Computed values

rhombohedral Al6 As5 Sb1 (space group R3, no. 146)
functional: DFT (PBEsol)
calculated widest band gap in the vicinity of the Fermi level: 1.320 eV
calculated E$_{gap}$ (HOMO-LUMO): 1.320 eV

CaHI (space group P4/nmm), sheet, 1 layer
functional: DFT-LDA
electron affinity (EA): 3.01 eV

tetragonal Al2 Ru4 Ta1 Ti1 (space group P4/mmm, no. 123), neutral vacancy on the Ti sublattice, calculated in a cell of 32 atoms
functional: r2SCAN meta-GGA
DOS within ~0.4 eV of E$_{F}$: 0.602 states/eV per atom

Sc2RuNi (space group Fm-3m), neutral Ni vacancy, 32-atom cell, from the pure elements
functional: PET-OMat-S (machine-learned potential)
defect formation enthalpy ΔH$_{f}$: 1.37 eV